the gas-phase dissociative electron attachment e⁻ + AlOI → AlI⁻ + O by r²SCAN-D4//ωB97X-D3(BJ) (remark: not checked against measurements) => thermochemical threshold at 0 K 4.01 eV
electron-induced dipolar dissociation of gaseous CFCl₂ into Cl⁻ and CFCl⁺ by CCSD(T)//ωB97X-D3(BJ) (remark: not checked against measurements) => thermochemical threshold at 0 K 9.07 eV